{"compound": "CO/ZrN(100), clean surface", "system": "non-dissociative adsorption, θ = 0.73 nm⁻²", "method": "RPBE", "remark": "the same calculation in r2SCAN+rVV10 missed its lab check; the program warned about an electronic state", "adsorption energy (negative if bound) [eV]": -0.73}
{"compound": "HNMe2 adsorbed on α-cristobalite SiO2(101) with 4.9 OCH3 per nm²", "system": "non-dissociative adsorption, θ = 0.61 nm⁻²", "method": "ωB97M-V//r²SCAN+rVV10", "remark": "not checked against measurements; distant slab atoms move, so it may depend on the cell's size", "adsorption energy (negative if bound) [eV]": -0.43}
{"compound": "NO/Cu2O(111), clean surface", "system": "non-dissociative adsorption, θ = 0.81 nm⁻²", "method": "HSE06-D3//r²SCAN+rVV10", "remark": "not checked against measurements; distant slab atoms move, so it may depend on the cell's size; the surface is metastable, as it has a lower form", "adsorption energy (negative if bound) [eV]": -0.88}
{"compound": "AlH2(Me-amd) adsorbed on Al-terminated NiAl(100)", "system": "Me-amd: N,N'-dimethylacetamidinate", "method": "optB88-vdW//rev-vdW-DF2", "remark": "the same calculation in rev-vdW-DF2 missed its lab check", "adsorption energy E_ads (negative = bound) [eV]": -3.77, "formation energy taking Al(s), CH4(g), NH3(g) and H2(g) as the reference states [eV]": 0.06}
{"compound": "Ir(hfac)(CO)2 adsorbed on Ir(211) precovered with 7.7 O per nm²", "system": "1.82 nm² cell, hfac: hexafluoroacetylacetonate", "method": "rev-vdW-DF2", "remark": "this method missed its lab check on clean surfaces", "adsorption energy E_ads (negative = bound) [eV]": -1.40}
{"compound": "pyridine adsorbed on bare zinc-blende ZnS(110)", "system": "non-dissociative adsorption, θ = 0.82 nm⁻²", "method": "RPBE-D3//r²SCAN+rVV10", "remark": "the same calculation in r2SCAN+rVV10 missed its lab check", "adsorption energy (negative if bound) [eV]": -1.10}
{"compound": "adsorbed PCl3 on a bare monoclinic HfO2 (-111) surface", "system": "non-dissociative adsorption, θ = 0.76 nm⁻²", "method": "r²SCAN+rVV10", "remark": "not checked against measurements; at best metastable, as a reacted form is lower in r2SCAN+rVV10", "adsorption energy (negative if bound) [eV]": -1.12}
{"compound": "HfCp2Cl2 adsorbed on Hf/N-terminated HfN(100)", "method": "rev-vdW-DF2", "remark": "this method missed its lab check", "adsorption energy E_ads (negative = bound) [eV]": -1.76, "formation energy taking Hf(s), CH4(g), HCl(g) and H2(g) as the reference states [eV]": 4.97}
{"compound": "PH3 adsorbed on Si(111), with one F on each top Si atom", "system": "coverage 0.87 per nm², intact", "method": "r²SCAN+rVV10", "remark": "not checked against measurements; an idealized termination", "adsorption energy (negative if bound) [eV]": -0.21}
{"compound": "acetylacetone (enol) adsorbed on AlN(10-10), with one OH on each top Al and one H on each top N", "system": "non-dissociative adsorption, θ = 1.08 nm⁻²", "method": "HSE06-D3//r²SCAN+rVV10", "remark": "not checked against measurements; the surface is metastable, as it has a lower form", "adsorption energy (negative if bound) [eV]": -0.66}
{"compound": "Co(Me-amd)2 adsorbed on Si-terminated CoSi2(111) precovered with 2.0 Me-amd per nm²", "system": "1.49 nm² cell, Me-amd: N,N'-dimethylacetamidinate", "method": "RPBE//rev-vdW-DF2", "remark": "the same calculation in rev-vdW-DF2 missed its lab check on clean surfaces; the layer rearranges into a higher form than its reference, and a lower one may exist", "adsorption energy E_ads (negative = bound) [eV]": 0.90, "coverage-induced change in adsorption energy from the clean surface (positive if weaker) [eV]": 2.69}
{"compound": "RuF5 adsorption on the Ru/Si-terminated CsCl-type RuSi(110) surface bearing 6.2 Cl per nm²", "system": "A = 0.97 nm²", "method": "r²SCAN+rVV10//rev-vdW-DF2", "remark": "the same calculation in rev-vdW-DF2 missed its lab check on clean surfaces; the surface itself rearranges; an adsorbed state may be short-lived; the search may have missed a lower arrangement of the layer", "adsorption energy E_ads (negative = bound) [eV]": -3.13, "coverage-induced change in adsorption energy from the clean surface (positive if weaker) [eV]": 1.42}
{"compound": "TaCl5 adsorbed on I-precovered (6.5 nm⁻²) Si-terminated TaSi2(10-12)", "system": "A = 1.53 nm²", "method": "optB88-vdW//rev-vdW-DF2", "remark": "the same calculation in rev-vdW-DF2 missed its lab check on clean surfaces; the surface itself rearranges; an adsorbed state may be short-lived; the search may have missed a lower arrangement of the layer", "adsorption energy E_ads (negative = bound) [eV]": -0.70}
{"compound": "NH3 adsorbed on Rh(111) precovered with 1.3 hfac per nm²", "system": "1.57 nm² cell, hfac: hexafluoroacetylacetonate", "method": "optB88-vdW//rev-vdW-DF2", "remark": "the same calculation in rev-vdW-DF2 missed its lab check on clean surfaces", "adsorption energy E_ads (negative = bound) [eV]": -1.68}
{"compound": "O2 adsorbed on Ru(0001) with a precoverage of 2.9 CH2CHCH2 nm⁻²", "system": "A = 1.02 nm²", "method": "r²SCAN+rVV10//rev-vdW-DF2", "remark": "the same calculation in rev-vdW-DF2 missed its lab check on clean surfaces; an adsorbed state may be short-lived", "adsorption energy E_ads (negative = bound) [eV]": -2.35}
{"compound": "ZnEt2 adsorbed on Ge(110), with one H on each top Ge atom", "system": "non-dissociative adsorption, θ = 0.74 nm⁻²", "method": "ωB97M-V//r²SCAN+rVV10", "remark": "not checked against measurements", "adsorption energy (negative if bound) [eV]": -0.51}
{"compound": "SiH3Br adsorbed on the ScSi (010) face terminated by scandium and silicon (c axis shortest, b axis longest)", "method": "rev-vdW-DF2", "remark": "this method missed its lab check; some starts fell apart, so it may be short-lived", "adsorption energy E_ads (negative = bound) [eV]": -1.71, "formation energy relative to SiH4(g), HBr(g) and H2(g) [eV]": -2.45}
{"compound": "Al(N(CH3)2)3 adsorbed on Al/Sc-terminated Al3Sc(111) precovered with 6.9 Cl per nm²", "system": "2.03 nm² cell", "method": "RPBE//rev-vdW-DF2", "remark": "the same calculation in rev-vdW-DF2 missed its lab check on clean surfaces; the layer rearranges into a higher form than its reference, and a lower one may exist", "adsorption energy E_ads (negative = bound) [eV]": 1.50, "coverage-induced change in adsorption energy from the clean surface (positive if weaker) [eV]": 1.82}
{"compound": "GaMe3 adsorbed on 4H-SiC(000-1), with one H on each top C atom", "system": "non-dissociative adsorption, θ = 1.02 nm⁻²", "method": "RPBE-D3//r²SCAN+rVV10", "remark": "not checked against measurements", "adsorption energy (negative if bound) [eV]": -0.52}
{"compound": "SiH3Cl adsorbate on tetragonal WSi2(112) (Si termination) precovered with CO at 9.6 nm⁻²", "system": "A = 1.24 nm²", "method": "rev-vdW-DF2", "remark": "this method missed its lab check on clean surfaces; the surface itself rearranges; the layer rearranges into a lower form than its reference; an adsorbed state may be short-lived; the layer has a lower arrangement that the search missed; the search may have missed a lower arrangement of the layer; may include a further rebuilding of the surface; the layer is metastable", "adsorption energy E_ads (negative = bound) [eV]": -0.36, "coverage-induced change in adsorption energy from the clean surface (positive if weaker) [eV]": -0.02}
{"compound": "HCOOH adsorbed on Mo(110) with a precoverage of 1.7 C6H6 nm⁻²", "system": "A = 1.75 nm²", "method": "rev-vdW-DF2", "remark": "this method missed its lab check on clean surfaces", "adsorption energy E_ads (negative = bound) [eV]": -1.68}
{"compound": "Si3H8 adsorbed on the CO-precovered Si-terminated Mo3Si(110) surface (3.0 CO/nm²)", "system": "A = 1.35 nm²", "method": "rev-vdW-DF2", "remark": "this method missed its lab check on clean surfaces; it may split as it lands", "adsorption energy E_ads (negative = bound) [eV]": -2.18, "coverage-induced change in adsorption energy from the clean surface (positive if weaker) [eV]": -0.02}
{"compound": "C2H4/GaAs(110), clean surface", "system": "non-dissociative adsorption, θ = 0.74 nm⁻²", "method": "r²SCAN+rVV10", "remark": "this method missed its lab check", "adsorption energy (negative if bound) [eV]": -0.52}
{"compound": "WCl5 on GaN(0001) with 75% of top Ga sites capped by NH2 and 25% by NH3", "system": "non-dissociative adsorption, θ = 0.95 nm⁻²", "method": "ωB97M-V//r²SCAN+rVV10", "remark": "not checked against measurements; the slab has an unscreened polarization field; a bond of the surface opens", "adsorption energy (negative if bound) [eV]": -1.01}